HfF4(-111), reaction Hf* + F* + H2(g) → HfH* + HF(g) at a top Hf atom (originally bonded to 6 F), 1.78 nm² cell by RPBE//r2SCAN+rVV10 (remark: not checked against measurements) -> ΔE<sub>uptake</sub> of the ligand 1.68 eV
hydrogen-terminated Si<sub>0.5</sub>Ge<sub>0.5</sub> (100)-(2×1) with singly capped dimer atoms, modified by adding 3.3 × 10¹⁴ cm⁻² of HF, recoil ejection of GeHSiF3 from the surface, surface-normal impulse toward the vacuum on all of GeHSiF<sub>3</sub>, linked to the slab by 2 Ge–Ge bonds, its Ge located 3.13 Å below the uppermost atom, 1.22 nm² cell at 0 K by DFT (r2SCAN) (remark: not checked against measurements) -> unrelaxed removal energy of neutral GeHSiF<sub>3</sub> (all atoms fixed) 4.27 eV
rearranged form of bare β-Si3N4(0001), one impact of a neutral 50 eV Ar atom, incident along the normal, aimed at a point 0.1 Å from the middle of the widest gap between the top atoms, on a line that passes 0.24 Å from N 1.7 Å below the top and 1.54 Å from Si 1.9 Å below the top, slab at 0 K, depths below the host's highest atom, negative above it by r2SCAN molecular dynamics (remark: one trajectory, not a mean) -> kinetic energy (KE) of the bombarding particle after 0.8 fs 50.02 eV, kinetic energy (KE) of the bombarding particle after 5 fs 49.70 eV, kinetic energy (KE) of the bombarding particle after 9.2 fs 47.24 eV, kinetic energy (KE) of the bombarding particle after 13.7 fs 35.46 eV, kinetic energy (KE) of the bombarding particle after 19.3 fs 19.56 eV, kinetic energy (KE) of the bombarding particle after 27.8 fs 8.14 eV
AlCl3* on Al/Co-terminated CoAl(110) precovered with 6.6 Cl*/nm², 0.91 nm² cell by optB88-vdW//rev-vdW-DF2 (remark: the same calculation in rev-vdW-DF2 missed its lab check on clean surfaces; the layer rearranges into a higher form than its reference, and a lower one may exist; an adsorbed state may be short-lived; it may split as it lands) -> ΔΔE_ads vs. clean surface (positive = weaker binding) 0.98 eV